DFT results

Q: What does DFT (PBEsol) give for HfGe [Immm]?
A: The electronic density of states near the Fermi level (within about 0.2 eV) is 0.839 states/eV per atom, the Fermi-surface average of v_F is 3.881 10⁵ m/s, the VRH shear modulus G is 55.66 GPa, the E_VRH is 146.0 GPa, the Poisson's ratio (Voigt–Reuss–Hill average) is 0.311 and the aggregate compressional wave velocity V_P is 4.270 km s⁻¹.

Q: What does DFT (PBEsol) give for SiC [P21/m] (at 2.5 GPa)?
A: The electronic density of states near the Fermi level (within about 0.2 eV) is 0.143 states/eV per atom.

Q: What does DFT (LDA) give for IrCu5 [R32] (-1.5% biaxial strain in the (10-10) plane)?
A: The electronic density of states near the Fermi level (within about 0.2 eV) is 0.451 states/eV per atom.

Task: estimate the rSCAN result for Ti2Si2WC5 [P3m1].
Answer: electronic density of states near the Fermi level (within about 0.2 eV) 0.350 states/eV per atom

Task: estimate the DFT (r2SCAN) result for NbWAu8 [P4/m].
Answer: electronic density of states near the Fermi level (within about 0.2 eV) 0.937 states/eV per atom

Task: estimate the optB88-vdW result for NbWPtCu [Pmm2] (at 16 GPa).
Answer: electronic density of states near the Fermi level (within about 0.2 eV) 0.665 states/eV per atom and Fermi-surface average of v_F 4.068 10⁵ m/s

Q: What does DFT (r2SCAN) give for La2CrCu3P4 [P-4m2] (on the lattice of La2CrIr3P4) (remark: doubtful)?
A: The electronic density of states near the Fermi level (within about 0.2 eV) is 0.233 states/eV per atom.

Task: estimate the DFT (PBEsol) result for Ti6IrBi [Pm-3] (at 3 GPa).
Answer: electronic density of states near the Fermi level (within about 0.2 eV) 1.109 states/eV per atom

Task: estimate the HSE03 result for FeCoPd6 [P4/mmm].
Answer: electronic density of states near the Fermi level (within about 0.2 eV) 0.493 states/eV per atom, degree of spin polarisation around E_F -55.63 % and highest spin magnetic moment among all atomic sites 3.799 μ_B

Task: estimate the WC result for Ag4Au5Zn [P2/m] (+1% uniaxial strain along [100], other dimensions held).
Answer: electronic density of states near the Fermi level (within about 0.2 eV) 0.272 states/eV per atom

Task: estimate the optB88-vdW result for Mo2CrTaN4 [P-3m1] (on the lattice of Mo2CrRuN4).
Answer: electronic density of states near the Fermi level (within about 0.2 eV) 0.469 states/eV per atom

Q: What does OFR2 give for Pt3PdGe4 [Pm]?
A: The electronic density of states near the Fermi level (within about 0.2 eV) is 0.261 states/eV per atom.

Q: What does DFT (PBEsol) give for WRuCu [I4mm] (on the lattice of NbRuCu)?
A: The electronic density of states near the Fermi level (within about 0.2 eV) is 1.107 states/eV per atom, the Fermi-surface average of v_F is 1.974 10⁵ m/s, the degree of spin polarisation around E_F is 1.81 %, the stiffness matrix element C11 is 155.2 GPa, the stiffness matrix element C12 is 255.2 GPa and the stiffness matrix element C13 is 162.0 GPa.

Task: estimate the DFT (PBEsol) result for ScAuSn [P-6m2].
Answer: electronic density of states near the Fermi level (within about 0.2 eV) 0.512 states/eV per atom, Fermi-surface average of v_F 5.025 10⁵ m/s, VRH shear modulus G 44.27 GPa, E_VRH 116.2 GPa, relative energy vs. the P-62m polymorph -4.77 meV per atom and Poisson's ratio (Voigt–Reuss–Hill average) 0.313

Task: estimate the DFT (LDA) result for Sc2FeAlC [P4/mmm] (at 6 GPa).
Answer: electronic density of states near the Fermi level (within about 0.2 eV) 0.526 states/eV per atom

Task: estimate the r2SCAN+SOC result for UNi4Zn [F-43m] (+1.6% biaxial strain in the (001) plane).
Answer: electronic density of states near the Fermi level (within about 0.2 eV) 1.244 states/eV per atom, ΔE vs. the undeformed cell 4.780 meV per atom and average in-plane stress (σ_xx + σ_yy)/2 (tensile > 0) 3.514 GPa

Task: estimate the DFT (PBEsol) result for HfZrCo2Pt2Zn2 [P-4m2].
Answer: electronic density of states near the Fermi level (within about 0.2 eV) 0.448 states/eV per atom, degree of spin polarisation around E_F 27.08 % and highest spin magnetic moment among all atomic sites 0.942 μ_B

Q: What does DFT (PBEsol) give for Nb4Ir3Pt [P2/m]?
A: The electronic density of states near the Fermi level (within about 0.2 eV) is 0.796 states/eV per atom.

Task: estimate the DFT (r2SCAN) result for CaCoNi2Ga4 [R-3m].
Answer: electronic density of states near the Fermi level (within about 0.2 eV) 0.499 states/eV per atom

Task: estimate the mBEEF result for Ag7Pb [Fm-3m].
Answer: electronic density of states near the Fermi level (within about 0.2 eV) 0.270 states/eV per atom

Q: What does DFT (LDA) give for Ru4IrCo [P3m1] (-1.6% uniaxial strain along [11-20])?
A: The electronic density of states near the Fermi level (within about 0.2 eV) is 0.901 states/eV per atom, the degree of spin polarisation around E_F is -2.94 % and the highest spin magnetic moment among all atomic sites is 1.089 μ_B.

Q: What does DFT (r2SCAN) give for Ba3Cu [Cmmm] (on the lattice of Ba3Ni)?
A: The electronic density of states near the Fermi level (within about 0.2 eV) is 1.359 states/eV per atom and the Fermi-surface average of v_F is 2.223 10⁵ m/s.

Q: What does HISS give for CoCu3 [Cmmm] (on the lattice of CoPt3)?
A: The electronic density of states near the Fermi level (within about 0.2 eV) is 0.240 states/eV per atom, the degree of spin polarisation around E_F is -0.12 % and the highest spin magnetic moment among all atomic sites is 2.013 μ_B.

Q: What does MVS give for RuCoCuAl [P4mm] (+3% shear strain between [001] and [110])?
A: The electronic density of states near the Fermi level (within about 0.2 eV) is 0.849 states/eV per atom, the Fermi-surface average of v_F is 3.149 10⁵ m/s, the degree of spin polarisation around E_F is -69.61 % and the highest spin magnetic moment among all atomic sites is 1.465 μ_B.

Q: What does r2SCAN+SOC give for BaCuZnGe2 [I-4m2]?
A: The electronic density of states near the Fermi level (within about 0.2 eV) is 0.298 states/eV per atom.

Task: estimate the DFT (r2SCAN) result for In2B2PAsSb2 [Amm2].
Answer: electronic density of states near the Fermi level (within about 0.2 eV) 0.420 states/eV per atom

Q: What does hybrid DFT (HSE06) give for Ni3InSnS2 [R-3m]?
A: The electronic density of states near the Fermi level (within about 0.2 eV) is 0.299 states/eV per atom.

Q: What does DFT (LDA) give for HfTi5Sn4 [P4/m]?
A: The electronic density of states near the Fermi level (within about 0.2 eV) is 0.987 states/eV per atom.

Q: What does DFT (PBEsol) give for W8Al [Immm] (remark: doubtful: it relaxed to a cell whose proportions differ from the given one's by over 8%)?
A: The electronic density of states near the Fermi level (within about 0.2 eV) is 0.539 states/eV per atom.

Task: estimate the HSEsol result for MnP-type MoAs [Pnma] (+1.5% uniaxial strain along [010]).
Answer: electronic density of states near the Fermi level (within about 0.2 eV) 0.345 states/eV per atom, ΔE vs. the undeformed cell 2.362 meV per atom and uniaxial tensile stress (negative in compression) 3.277 GPa

Q: What does DFT (r2SCAN) give for Y2BiO2 [I4/mmm]?
A: The electronic density of states near the Fermi level (within about 0.2 eV) is 0.118 states/eV per atom, the VRH shear modulus G is 36.96 GPa, the E_VRH is 95.37 GPa, the stiffness matrix element C11 is 151.5 GPa, the stiffness matrix element C12 is 65.33 GPa and the stiffness matrix element C13 is 35.45 GPa.

Task: estimate the DFT (r2SCAN) result for HgAg4As2 [R-3m].
Answer: electronic density of states near the Fermi level (within about 0.2 eV) 0.321 states/eV per atom